First-principles data

r²SCAN run on cobalt metal (Fm-3m), Ti_Co–Ti_Co defect pair, 108 sites, pair separation 3.44 Å, site-to-site distance 3.51 Å, 4 host atoms adjacent to both, ferromagnetic (parallel) spins finished: atomic magnetic moment of titanium = 0.70 μB